Calculated properties

Within r2SCAN, a vacancy of La in hexagonal La2O3 (P-3m1) (charge -3) (remark: such values missed their lab check, which had only other elements) is found to have a La 3d ΔBE (initial state, defective minus perfect crystal, 3-atom average at 3.7 Å from the defect center) of -0.11 eV, an initial-state chemical shift of the lanthanum 3d binding energy for one atom 3.8 Å from the centre of the defect, referenced to the perfect lattice of -0.34 eV, a La 3d ΔBE (initial state, defective minus perfect crystal, 4-atom average at 3.9 Å from the defect center) of -0.36 eV and an initial-state chemical shift of the lanthanum 3d binding energy for one atom 5.5 Å from the centre of the defect, referenced to the perfect lattice of -0.55 eV.